r2SCAN+rVV10 run on amorphous Si2N2O with 1.7 × 10¹⁴ NH2/cm², 3.4 × 10¹⁴ OH/cm² and 3.4 × 10¹⁴ NH/cm², etch step (*NH)2(*O)Si(OH) + HCl(g) → (*NH)2(*O)SiCl + H2O(g) (HCl replacing OH), at the Si that starts bonded to O at 1.62, O at 1.66, N at 1.70 and N at 1.73 Å, whose 1.62 Å bond breaks, 1.18 nm² cell (remark: one patch of a glass that a learned potential made; one site of one small amorphous model; the surface is metastable, as it has a lower form) finished: net charge on the reacting O atom at the transition state from Hirshfeld population analysis = -0.23 e, net charge on the reacting Cl atom at the transition state from Hirshfeld population analysis = -0.12 e, net charge on the reacting H atom at the transition state from Hirshfeld population analysis = 0.13 e
DFT-r2SCAN run on Ga2O3 (C2/m, no. 12), β-gallia-type structure, axes b < c < a, β = 104°, in shear on (100) along [00-1], other stresses relaxed finished: Cauchy shear stress at 1.4% shear strain = 1.13 GPa, Cauchy shear stress at 3.5% shear strain = 2.95 GPa, Cauchy shear stress at 7% shear strain = 5.80 GPa, Cauchy shear stress at 10.5% shear strain = 8.65 GPa, Cauchy shear stress at 14% shear strain = 11.5 GPa, Cauchy shear stress at 17.5% shear strain = 13.8 GPa
ωB97M-V//PBE0-D3(BJ) run on the gas-phase reaction TeMe(OH) → TeMe + OH (remark: not checked against measurements; spin-orbit coupling is treated only roughly) finished: bond dissociation enthalpy, ΔH_298 = 256.4 kJ/mol, reaction Gibbs free energy at 298 K and 1 bar = 217 kJ/mol, reaction Gibbs free energy at 500 K and 1 bar = 190 kJ/mol, reaction Gibbs free energy at 700 K and 1 bar = 163 kJ/mol
DD-RSH-CAM run on cubic Y2O3 (Ia-3, no. 206), Pd_Y center, on the 8a site with 6 O neighbours at a mean 2.28 Å (remark: less sure for a partly filled d or f shell; a charge may not be stable; the host's gap may be too wide) finished: donor level (+1/0) above Ev = 2.83 eV, donor level (+1/0) below Ec = 4.25 eV, acceptor level (0/-1) above Ev = 2.94 eV, acceptor level (0/-1) below Ec = 4.14 eV
HSE06 on r2SCAN+rVV10 geometries run on perovskite SrTiO3 with 4 Ba for Sr in 8 formula units, one quasi-random cell, (001) film clamped to the lattice of SrMoO3, space group Cc (remark: not checked against measurements; for one orientation of the dopants) finished: computed energy band gap = 3.59 eV
optB88-vdW//rev-vdW-DF2 run on CH3CH2CHC(ads) → CH3CHCHC(ads) + H(ads) on Al-terminated γ-TiAl(110) (remark: the same calculation in rev-vdW-DF2 missed its lab check) finished: transition-state energy relative to the adsorbed reactant = 1.04 eV
ωB97X-D3(BJ) run on gaseous SiHCl⁻, doublet, anion of: chlorosilylene finished: mode 1 harmonic frequency (3 modes sorted low to high) = 375 cm⁻¹, mode 2 harmonic frequency (3 modes sorted low to high) = 748 cm⁻¹, mode 3 harmonic frequency (3 modes sorted low to high) = 1920 cm⁻¹
r2SCAN + defect scattering theory run on Mo3Si (Pm-3n), B on Si's site (remark: not checked against measurements) finished: specific residual resistivity (dilute limit) = 1.35 μΩ cm per at.%
r2SCAN molecular dynamics run on bare Ru(0001) slab, one impact of a neutral 35 eV Ar atom, incident along the normal, aimed at a point 0.1 Å from the middle of the widest gap between the top atoms, on a line that passes 1.46 Å from Ru at the top and 1.58 Å from Ru at the top, slab at 0 K, depths below the host's highest atom, negative above it (remark: one trajectory, not a mean) finished: projectile depth after 41 fs = 0.04 Å, projectile depth after 107.2 fs = -0.74 Å, projectile depth after 129.7 fs = -1.40 Å, projectile depth after 150.2 fs = -2.05 Å, projectile depth after 189.5 fs = -3.35 Å
DFT-PBEsol run on polar orthorhombic (Pca21) HfO2 with N on 9.38% of the anion sites and compensating vacancies on 4.69% of the O sites, stress-free, Hf32O55N6 cell, single domain, axis 1 the long one and 3 along the polarization as counted from fluorite (remark: not checked against measurements) finished: elastic stiffness coefficient c11 (Voigt notation) = 372 GPa, elastic stiffness coefficient c22 (Voigt notation) = 394 GPa, elastic stiffness coefficient c33 (Voigt notation) = 421 GPa, elastic stiffness coefficient c23 (Voigt notation) = 142 GPa, elastic stiffness coefficient c13 (Voigt notation) = 119 GPa, elastic stiffness coefficient c12 (Voigt notation) = 146 GPa
LC-ωPBE-D3(BJ)/SMD//B3LYP-D4 run on aqueous cleavage of the Si-Si bond of SiH2(OH)-SiH2CH3 (a cluster model of carbon-doped silicon) by OH⁻, 3 further explicit waters, etchant at 1 mol/L, associative path (remark: this method missed its lab check; the change with temperature is unreliable) finished: common logarithm of the transition-state theory (TST) rate per bond per second in 1 molar etchant at 80 °C = 0.9
scalar-relativistic r2SCAN run on single gas-phase pair of neutral Fe and Sb atoms, lowest electronic state found, spin-unrestricted finished: total spin squared ⟨S²⟩ at an interatomic distance of 0.7 Å = 3.76, total spin squared ⟨S²⟩ at an interatomic distance of 0.8 Å = 3.76, total spin squared ⟨S²⟩ at an interatomic distance of 0.9 Å = 0.76, total spin squared ⟨S²⟩ at an interatomic distance of 1 Å = 3.76, total spin squared ⟨S²⟩ at an interatomic distance of 1.1 Å = 3.76, total spin squared ⟨S²⟩ at an interatomic distance of 1.2 Å = 0.84
r2SCAN + Boltzmann transport with a constant relaxation time run on Hf2CuSi4 (Cmcm, no. 63), r2SCAN structure, axes c < a < b (remark: this method missed its lab check on Hall coefficients for a constant mean free path; a component's sign depends on the scattering that is assumed; so anisotropic that a polycrystal's value can lie far from the mean) finished: ordinary Hall effect (OHE) coefficient in a weak a-axis magnetic field at 295 K (negative for electrons) = 7.93 ×10⁻¹⁰ m³/C, ordinary RH at 295 K (H ∥ b, low-field limit, negative if electron-like) = -1.25 ×10⁻¹⁰ m³/C, initial slope dρ_H/dB of the ordinary Hall resistivity at 295 K for B ∥ c (negative if electron-like) = 7.83 ×10⁻¹⁰ m³/C, ordinary Hall effect (OHE) coefficient averaged over orientations at 295 K (weak field, negative for electrons) = 4.84 ×10⁻¹⁰ m³/C
RPBE//r2SCAN+rVV10 run on F-terminated α-cristobalite SiO2(101) (4.9 F nm⁻²), etch step (*O)SiF3 + COF2(g) → *OCOF + SiF4(g) (COF2 breaking the last Si-O back bond; once the site has reacted with 2 HF), 1.63 nm² cell (remark: r2SCAN+rVV10 missed its lab check on barriers) finished: activation energy from the adsorbed state = 2.80 eV, transition-state energy relative to the separated reactants = 2.81 eV, Ea,rev (from adsorbed products) = 2.80 eV
one-shot HSE06 on r2SCAN+rVV10 orbitals and geometries run on free-standing (101) slab of polar orthorhombic (Pca21) ZrO2 with 8 cation layers, polar axis c, 1×2 cell, with 1 × (O²⁻ added on the positive face and O²⁻ taken off on the negative face) per 74 Å² cell (remark: not checked against measurements) finished: E_surf (mean of both faces) = 1.62 J m-2, energy with respect to the bulk monoclinic (P21/c) phase = 530.3 meV per cation, parent bulk phase energy with the monoclinic (P21/c) bulk set to zero = 62.4 meV per cation, ΔE per added surface charge pair vs. the bare slab (ΔE < 0 is favorable) = -1.507 eV, ionisation energy change ΔIE from the bare film (bulk band-edge reference, two-face average) = -0.15 eV
LC-ωPBE-D3(BJ)/SMD//B3LYP-D4 run on cleavage of the Si–N bond by aqueous HF2⁻ in the Si(OH)3-NHBH2 cluster model of SiBN, 3 further explicit waters, etchant at 1 mol/L, associative path (remark: this method missed its lab check; ωB97M-V's Si-N barriers are far below those from measured etch rates) finished: Δ‡G at 25 °C (greatest increase from the reactants or any preceding local minimum) = 74.4 kJ/mol, common logarithm of the transition-state theory (TST) rate per bond per second in 1 molar etchant at 25 °C = -0.2
B2GP-PLYP-D3(BJ)//ωB97X-D3(BJ) run on H-atom loss on electron ionization of gaseous AlH2(NCO) (products: AlH(NCO)⁺ + H + 2 e⁻) (remark: not checked against measurements) finished: thermochemical threshold Eth(0 K) = 10.77 eV
DFT-r2SCAN run on vacancy-compensated Gd-doped Pca2₁ ZrO2, Gd on 6.25% of cation sites and vacancies on 1.56% of O sites, (111) film at -1% biaxial strain, one quasi-random Zr30Gd2O63 cell, uniform polarization reversal with oxygen crossing the cation planes, through Pbcm (remark: not checked against measurements) finished: polarization reversal barrier = 153.7 meV per formula unit, E_reversed − E_initial (dopants fixed in place) = 23.8 meV per formula unit, spontaneous polarization Ps (half the switched charge along c) = 67.9 μC/cm2
scalar-relativistic Hartree-Fock run on an isolated pair of neutral He and La atoms, lowest electronic state found, relative to the separate atoms (remark: not checked against measurements) finished: V(r = 0.1 Å) = 7571.2 eV, V(r = 0.125 Å) = 5251.3 eV, V(r = 0.15 Å) = 3851.5 eV, V(r = 0.2 Å) = 2288.0 eV, V(r = 0.25 Å) = 1453.3 eV, V(r = 0.3 Å) = 968.1 eV
harmonic transition-state theory on rev-vdW-DF2 run on conversion of adsorbed CHCHCHC and adsorbed oxygen into adsorbed CCHCHC and adsorbed OH on Ni(111) (remark: this method missed its lab check on barriers) finished: log10 of the forward reaction rate per site in s⁻¹ at unit coverages and 200 °C = -0.4, log10 of the forward reaction rate per site in s⁻¹ at unit coverages and 300 °C = 2.1, log10 of the forward reaction rate per site in s⁻¹ at unit coverages and 400 °C = 3.9, log10 of the reverse rate constant in s⁻¹ at 300 °C, per site at unit coverages = 3.2
DFT-r2SCAN run on amorphous In-Ga-Zn oxide (In:Ga:Zn = 1:1:2), Zn atom (bonded to 5 O; 2.50 Å from the defect) at interstitial H (charge -1; as a hydroxyl; nearest metals Zn at 2.4 Å, Zn at 2.5 Å, In at 2.7 Å, Zn at 2.8 Å and Zn at 3.3 Å) (remark: not checked against measurements; a learned potential made the glass; metals trap two of the electrons, and in HSE06 such forms are almost never as stable as charge +1; includes a lasting rearrangement of the glass; without the cell's charged background, about 0.2 eV higher per unit of positive charge; with the core hole its sign may differ) finished: initial-state contribution to the Zn 1s binding energy shift from the average over Zn atoms in the defect-free film = 0.21 eV, ΔEB(Zn 1s, initial state) with respect to the same site in the defect-free cell = 0.17 eV
ωB97M-V//ωB97X-D3(BJ) run on gaseous GeMe2Et, name: ethyldimethylgermanium finished: Ge(4p) character of the attached electron's orbital at the anion's equilibrium geometry = 56 %, Ge(4s) character of the attached electron's orbital at the anion's equilibrium geometry = 19 %, C(2p) character of the attached electron's orbital at the anion's equilibrium geometry = 11 %, H(1s) character of the attached electron's orbital at the anion's equilibrium geometry = 8 %, RMS radius of the excess-electron orbital in the relaxed anion = 2.0 Å
DFT-HSE06 run on Si, Au_Si-Al_Si complex, charge -1, spin 1/2, about Cs symmetry, nucleus: Au with 3 Si at 2.36 to 2.40 Å and 1 Al at 2.53 Å, part of the defect, 2.4 Å from the atom with the most spin (remark: transition-metal guests' couplings missed their lab check; the orbital term is left out, and may be large) finished: A(¹⁹⁷Au) principal value (smallest in magnitude) = -0.29 MHz, A(¹⁹⁷Au) principal value (second largest in magnitude) = -52.3 MHz, principal component of the ¹⁹⁷Au HFC tensor with the largest absolute value = -63.8 MHz, core-polarization part of the isotropic ¹⁹⁷Au hyperfine coupling = -4.57 MHz
ωB97M-V//ωB97X-D3(BJ) run on the gas-phase dissociation ZnEt(NEt2)⁻ → ZnEt + NEt2⁻ (remark: not checked against measurements; the ion is at best metastable) finished: E_diss at 0 K = 1.94 eV
r2SCAN+rVV10 with HSE06 band edges run on InAs, Hf_In center, with the pure elements as reservoirs (remark: not checked against measurements) finished: formation energy with the Fermi level at midgap = -0.46 eV, thermodynamically stable charge state at EF = E_VBM + Eg/2 = 1 e
RPBE//rev-vdW-DF2 run on Mo(NH3)Cl* decomposition to Mo(NH3)* + Cl* over Mo/N-terminated β-Mo2N(001) (remark: this method puts whole depositions too far uphill) finished: energy change of the surface reaction, each species adsorbed on its own = 0.29 eV
DFT-r2SCAN run on F occupying the oxygen site in amorphous 2:1:2 In-Ga-Zn oxide, at an O site originally bonded to Ga at 1.82 Å, Ga at 1.85 Å, Zn at 1.98 Å, Fermi level at the conduction band minimum, against ½F2 and ½O2 (remark: a learned potential made the glass; not checked against measurements; one site in one model) finished: energy of formation for charge state +1 = -1.01 eV
RPBE ΔSCF on r2SCAN+rVV10 geometries run on clean (110) surface of tungsten, surface W atom (bonded to 10 W, and to S and F of the adsorbate; level with the adsorbate-free surface's top heavy atom) beside reacted SF6 (split into FS (on W) and 5 × F (on W)), coverage 0.88 per nm² (remark: its lab check passed, but had no case like this; other products may be lower) finished: W 4f7/2 core-level binding energy (CLBE, Fermi-level reference, aligned to one measured peak) = 31.39 eV, ΔBE(W 4f7/2) vs. the substrate peak = -0.01 eV
HISS run on H_i in the interfacial region of GeO2 on Ge(001), 3.7 Å into the amorphous GeO2 from interface 1, bonded to 1 O at charge +1, bonded to 1 O at charge -1 (remark: one site in one model; the H stays a proton, with its electrons on the stack's own atoms; the same calculation in HSE06 missed its lab check) finished: thermodynamic charge-state transition energy (+1/0) from the top of the germanium valence band = 0.80 eV
PBEsol ΔSCF on r2SCAN+rVV10 geometries run on bare (100) face of MgO, Cl atom (bonded to Mo, and to Mg of the surface) of intact adsorbed MoO2Cl2, coverage 0.71 per nm² (remark: not checked against measurements; a bond of the surface opens) finished: Cl 2p3/2 BE shift (reference: Cl attached to Mo in MoO2Cl2 vapor) = -3.31 eV
r2SCAN + Boltzmann transport with a constant relaxation time run on TaNiGe (Pnma, no. 62), r2SCAN structure, axes b < a < c (remark: this method missed its lab check on Hall coefficients for a constant mean free path; a component's sign depends on the scattering that is assumed) finished: ordinary Hall effect (OHE) coefficient in a weak a-axis magnetic field at 295 K (negative for electrons) = 3.35 ×10⁻¹⁰ m³/C, ordinary RH at 295 K (H ∥ b, low-field limit, negative if electron-like) = 1.99 ×10⁻¹⁰ m³/C, initial slope dρ_H/dB of the ordinary Hall resistivity at 295 K for B ∥ c (negative if electron-like) = -0.574 ×10⁻¹⁰ m³/C, ordinary Hall effect (OHE) coefficient averaged over orientations at 295 K (weak field, negative for electrons) = 1.59 ×10⁻¹⁰ m³/C
r2SCAN ΔSCF on r2SCAN+rVV10 geometries run on clean (111) surface of iridium, I atom (in HfI3; bonded to Hf, and to Ir of the surface; one of 3 alike) of reacted HfI4 (split into HfI3 (on Ir) and I (on Ir)), coverage 0.98 per nm² (remark: its lab check passed, but had no case like this; other products may be lower) finished: I 3d5/2 core-level binding energy (CLBE, Fermi-level reference, aligned to one measured peak) = 619.40 eV